DFT results

Fe2Pt2PdNi2 in C2/m by TM -> magnetization M 1.2 Bohr magnetons per atom
hexagonal NiBaSe3 in P6_3/mmc, no. 194 by DFT (PBEsol) -> ΔHf -0.9 eV/atom
In6N4PAs in P3m1 by SevenNet-0 (machine-learned potential) -> cell volume per atom 20 Å^3/atom
H2Pb2O3 in P-3m1 by DFT-LDA -> calculated smallest direct gap 0.979 eV
rhombohedral YNa2KCl6 in R3, no. 146, +3% biaxial strain parallel to (0001) by MN12-SX -> calculated smallest direct gap 5.958 eV
trigonal W3TaS5Te3 in P3m1, no. 156, -2.25% biaxial strain parallel to (0001) by rMS-RPBEl -> N(E) within ~0.4 eV of EF 0.252 states/eV per atom
Ni3Fe in I4/mmm, on the lattice of Ni3Al by CHGNet 0.3.0 (machine-learned potential) -> C44 63.22 GPa, Poisson's ratio (Hill) 0.366, isotropic aggregate VP 4.630 km s⁻¹, S-wave velocity of the polycrystalline material 2.126 km s⁻¹, θD from elastic constants 318.4 K [observed: unstrained Ni3Fe (phase not stated): Debye temperature = 400 K (calorimetric, approximate value, specific heat)]
monoclinic InLuSr2Te4 in P2/m, no. 10, at 1 GPa by DFT (PBEsol) -> cell volume per atom 32 Å^3/atom